| Formula | Case | Functional | Remark | Result |
|---|---|---|---|---|
| reaction Al(acac)(CH3)2* → Al(acac)(CH3)* + CH3* on Mo(111) | acac: acetylacetonate | harmonic transition-state theory on r2SCAN+rVV10//rev-vdW-DF2 | the same calculation in rev-vdW-DF2 missed its lab check on barriers | log10 of the forward rate constant in s⁻¹ at 200 °C 6.1; log10 of the forward rate constant in s⁻¹ at 300 °C 7.5; log10 of the forward rate constant in s⁻¹ at 400 °C 8.4; log10 of the reverse rate coefficient in s⁻¹ per surface site at 300 °C, for unit coverages of the reacting species 1.0; base-10 logarithm of the reactive sticking coefficient at 300 °C 0.0 |
| low-density a-InGaZnO₄ model with ρ = 5.53 g·cm⁻³ | Ga atom (bonded to 4 O at 1.76 to 1.90 Å), defect-free, quenched sample 5 | HSE06 on r2SCAN geometries | such values missed their lab check; a learned potential made the glass | ⁷¹Ga quadrupolar coupling constant C_Q -28.0 MHz |
| monoclinic HfO2(010) between TiN(001) electrodes | O atom (bonded to 1 Ti at 1.79 Å and 1 Hf at 1.99 Å with an angle of 148°; bonded to the added Ti; 4.2 Å into the monoclinic HfO2(010) from the electrode's outer plane) at Ti on Hf's site (3.3 Å into the monoclinic HfO2(010) from the electrode's outer plane) in a stack | LAK ΔSCF on r2SCAN geometries | atoms' shifts narrowly missed their lab check; one small model of the interface; the stack has a lower, rebuilt form; includes a wider rearrangement of the stack; the oxide's binding energies are probably too high | O 1s core-level binding energy referenced to E_F and calibrated against one experimental peak 530.96 eV |
| H_i in a-In-Ga-Zn-O (In:Ga:Zn = 5:1:6) | 162-atom sample no. 3 | HSE06 + transition-state theory with r2SCAN prefactors | a learned potential made the glass; the activation energy is too high, to judge by measurements | Arrhenius activation energy of the defect diffusivity (q = +1, 100–400 °C) 1.26 eV; log10 of the pre-exponential factor of the diffusion coefficient in cm²/s, q = +1, from 100 to 400 °C -1.2 |